DFT results

According to HSE06 hybrid DFT, Ba2YC2O6F3 (space group Pbcn) has a calculated band gap of 7.36 eV.

At the HSE06 hybrid DFT level, C9H4MnN2O4 (space group P21/c) shows a calculated band gap of 3.93 eV.

At the HSE06 hybrid DFT level, C8H9BrF3NO (space group P1) shows a calculated band gap of 5.27 eV.

According to HSE06 hybrid DFT, Al2ZnTe3Se (space group P1) has a calculated band gap of 2.45 eV.

According to r2SCAN meta-GGA, intermetallic CePd2Al8 (space group C2/m) has a calculated band gap of 0.00 eV.

At the r2SCAN meta-GGA level, TmCoSi (thulium cobalt silicide) (space group Pnma) (remark: 4f levels left out) shows a calculated band gap of 0.00 eV.

According to HSE06 hybrid DFT, CsScSn2F8 (cesium scandium tin fluoride) (space group P-1) has a calculated band gap of 4.07 eV.

According to HSE06 hybrid DFT, K2Sc2HfS6 (space group C2/m) has a calculated band gap of 2.63 eV.

At the HSE06 hybrid DFT level, Ag3O2(SeO4) (space group Cmc21) shows a calculated band gap of 0.00 eV.

At the r2SCAN meta-GGA level, CaFeZnP (calcium iron zinc phosphide) (space group P4/nmm) shows a calculated band gap of 0.00 eV.

At the HSE06 hybrid DFT level, La2Te4O11 (space group C2/c) shows a calculated band gap of 4.70 eV.

According to HSE06 hybrid DFT, Sn2GeTe3 (space group P-3m1) has a calculated band gap of 0.28 eV.

At the HSE06 hybrid DFT level, RbZn4B3O9 (space group P2/c) shows a calculated band gap of 4.77 eV.

According to HSE06 hybrid DFT, C20H22MnN12O4 (space group P-1) has a calculated band gap of 3.70 eV.

At the HSE06 hybrid DFT level, C26H6F4N4S4 (space group P-1) shows a calculated band gap of 0.70 eV.

At the HSE06 hybrid DFT level, SrMgBiI (strontium magnesium bismuth iodide) (space group R-3m) shows a calculated band gap of 1.85 eV.